Calculated properties

Calculations on AlP (110)/TiPtSn (110) with r2SCAN+rVV10 yield a separation work of 1.78 J/m^2, a shortest interatomic distance across the interface of 2.43 Å and a potential step due to the interface dipole of 0.27 eV.